The reaction TaCl5 → TaCl4* + Cl* (dissociative adsorption) on bare Rh(111) (0.99 nm² cell) was studied in r²SCAN+rVV10 (remark: r2SCAN+rVV10's magnetism here may be an artefact), where its QTAIM (Bader) charge of the reacting Rh atom at the transition state equals 0.08 e, its QTAIM (Bader) charge of the reacting Ta atom at the transition state equals 2.15 e and its QTAIM (Bader) charge of the reacting Cl atom at the transition state equals -0.47 e.